With MACE-MPA-0 (machine-learned potential), we obtain for hexagonal Sr$_{2}$Zn$_{2}$GeSn (No. 187) a C44 of 29.72 GPa, a Poisson's ratio (Hill) of 0.249, a longitudinal sound velocity v$_{l}$ (polycrystalline) of 3.926 km/s, a transverse wave speed c$_{T}$ in a polycrystalline solid of 2.271 km/s and an elastic Debye temperature θ$_{D}$ of 250.3 K.
Calculations on a Br substitutional on Cl (BrCl) in monoclinic ZnN$_{4}$H$_{8}$Cl$_{2}$ (No. 12) (site fraction 1/6) with HSE06 yield an a-axis length of 9.092 Å, a unit-cell edge length b of 8.253 Å, a unit-cell parameter c of 4.171 Å, a mean dopant-site bond length (CN = 5) of 2.628 Å and a relative variation of the volume per atom of 1.561 %.
Calculations on a (001)-cut slab of zirconium germanide (ZrGe$_{3}$) (thickness ≈ 10 Å, Sc substituted for the outermost Zr) with r2SCAN yield a workfunction of 4.37 eV.
With HSE06, we obtain for a La substitutional on Sr (LaSr) in tetragonal Sr-Ca-Cu compound SrCa$_{2}$Cu$_{2}$ (No. 127) (site fraction 1/6) (remark: doubtful: it includes the strain energy of another functional's geometry) a substitution energy of -0.20 eV.
Calculations on tetragonal barium cobalt arsenide (BaCo$_{6}$As$_{4}$) (No. 139) with PBEsol yield a density of states N(E) averaged over approximately E$_{F}$ ± 0.4 eV of 0.685 states/eV per atom, a Voigt–Reuss–Hill shear modulus of 65.19 GPa, an isotropic Young's modulus in the Voigt–Reuss–Hill (VRH) scheme of 166.3 GPa, a C11 of 224.0 GPa, a C12 of 92.41 GPa and a C13 of 85.26 GPa.
With r2SCAN+rVV10, we obtain for rhombohedral lanthanum nickel aluminum germanide (LaNiAl$_{4}$Ge$_{2}$) (No. 166) a density of states N(E) averaged over approximately E$_{F}$ ± 0.4 eV of 0.221 states/eV per atom.
With r2SCAN+SOC, we obtain for a neutral vacant Pd site (VPd) in hexagonal Mg-Pd-Ga compound MgPdGa (No. 187) (36-atom cell, chemical potentials of the pure elements) a formation enthalpy of 2.08 eV.
With r2SCAN+D3(BJ), we obtain for monoclinic zirconium vanadium tin selenide (ZrV$_{2}$SnSe$_{8}$) (No. 5) a mean atomic volume of 23.3 A^3/atom.
Calculations on a neutral interstitial C atom (C$_{i}$) in hexagonal hafnium gallium nitride (Hf$_{3}$GaN$_{2}$) (No. 194) (48-atom simulation cell) with PBEsol yield a density of states N(E) averaged over approximately E$_{F}$ ± 0.4 eV of 0.366 states/eV per atom.
With HSE06, we obtain for a neutral O vacancy (site 2 of 3) in SnGe3O8 (C2/m) (36-atom cell) a mean outward NN displacement Δr around the defect of -0.024 Å and a maximum host-atom displacement of 0.374 Å.
Calculations on cubic Mg-La-Ag-In compound MgLaAgIn(110) surface (No. 216) (5.1-Å-thick slab) with r2SCAN yield a density of states N(E) averaged over approximately E$_{F}$ ± 0.2 eV of 0.995 states/eV per atom.
Calculations on tetragonal Pd-Ag compound PdAg$_{8}$ (No. 139) with r2SCAN yield a formation enthalpy of -0.04 eV/atom.
Calculations on Ni substituting for Co in W2IrCo (P4/mmm) (1 in 8) with HSE06 yield a density of states N(E) averaged over approximately E$_{F}$ ± 0.4 eV of 0.364 states/eV per atom.
With optB88-vdW, we obtain for the (001) surface of Ta5Mo2 (C2/m) (21.5 Å film) a density of states N(E) averaged over approximately E$_{F}$ ± 0.2 eV of 0.868 states/eV per atom.
Calculations on orthorhombic AlGaBAs$_{3}$(100) surface (No. 44) (5.6-Å-thick slab) with r2SCAN+D3(BJ) yield a surface energy per unit area of 1.02 J/m^2.
With HSE06, we obtain for monoclinic Zn$_{2}$Cd$_{3}$TeSe$_{4}$ (No. 8) a theoretical VBM–CBM gap of 1.40 eV.
With MVS, we obtain for the (001) surface of RuPS (P21/c) (10.8 Å film) a VBM depth below vacuum of 5.44 eV.
Calculations on orthorhombic Ca-Mg-Ni compound Ca$_{2}$MgNi$_{2}$(100) surface (No. 71) (10.3-Å-thick slab) with vdW-DF-cx yield a workfunction of 3.15 eV.
With PBEsol, we obtain for monoclinic strontium aluminum gallium arsenide (Sr$_{3}$AlGaAs$_{4}$) (No. 8) a density of states N(E) averaged over approximately E$_{F}$ ± 0.4 eV of 0.089 states/eV per atom.
With PBEsol, we obtain for monoclinic Ga$_{7}$P$_{3}$Sb$_{4}$ (No. 8) a theoretical electronic gap between occupied and empty levels of 0.000 eV.
With PBEsol, we obtain for a neutral vacant P site (VP) (next to 1 Al and 3 Ga) in trigonal gallium aluminum phosphide (GaAl$_{2}$P$_{3}$) (No. 156) (24-atom simulation cell) (remark: doubtful: the moment doesn't fit the electron count, so bands are partly filled on this k-mesh) a net magnetic moment of the simulation cell (spin only) of 0.554 μ_B and a maximum atom-resolved spin moment of 0.049 μ_B.
With BEEF-vdW, we obtain for orthorhombic Hf-Pt-Cu compound HfPt$_{2}$Cu (No. 59) a density of states N(E) averaged over approximately E$_{F}$ ± 0.2 eV of 0.377 states/eV per atom.
With HSE06, we obtain for Y2AuAg3 (P4mm) a density of states N(E) averaged over approximately E$_{F}$ ± 0.4 eV of 0.290 states/eV per atom.
Calculations on a neutral C vacancy in YMnC2 (P63/mmc) (32-atom cell) with HSE06 yield a density of states N(E) averaged over approximately E$_{F}$ ± 0.4 eV of 0.222 states/eV per atom, a near-E$_{F}$ spin polarization of -14.97 % and a maximum atom-resolved spin moment of 3.528 μ_B.
With HSE06, we obtain for triclinic Al$_{2}$In$_{2}$AsSb$_{3}$ (No. 1) a theoretical maximum gap around the Fermi energy of 0.773 eV and a theoretical electronic gap between occupied and empty levels of 0.773 eV.
Calculations on Sb substituting for Se (next to 3 Mn and 1 Ti) in Mn2TiSe4 (P1) (1 in 20) with r2SCAN yield a substitution energy of 1.85 eV.
Calculations on a (100)-cut slab of Tl$_{2}$HSBr (thickness ≈ 12 Å, indices referred to the ordered cell) with HSE06 yield a VBM depth below vacuum of 5.27 eV.
With PBEsol, we obtain for Li substituting for Cu in ZrCuGa (Pnma) (1 in 8) a substitution energy of 0.54 eV.
With HISS, we obtain for V2Al3 (P4/m) a density of states N(E) averaged over approximately E$_{F}$ ± 0.2 eV of 0.379 states/eV per atom.
Calculations on the (0001) surface of hexagonal Gd2O3 (P-3m1) (17.5 Å film) with r2SCAN yield a theoretical VBM–CBM gap of 4.26 eV. Experimentally, bulk Gd2O3 (Ia-3) has a band gap of 5.3 eV (approximate).
Calculations on orthorhombic ordered Ge$_{2.5}$Si$_{1.5}$C (No. 44) with rev-vdW-DF2 (remark: doubtful: it includes the strain energy of another functional's geometry) yield a formation enthalpy of 0.40 eV/atom.
With PBEsol+SOC, we obtain for a neutral vacant Ce site (VCe) in trigonal cerium aluminum germanide (CeAl$_{2}$Ge$_{2}$) (No. 164) (30-atom simulation cell) (remark: doubtful) a density of states N(E) averaged over approximately E$_{F}$ ± 0.4 eV of 1.431 states/eV per atom, a net magnetic moment of the simulation cell (spin only) of 4.071 μ_B, a maximum atom-resolved spin moment of 0.690 μ_B and a largest orbital moment magnitude on any atom of 0.594 μ_B.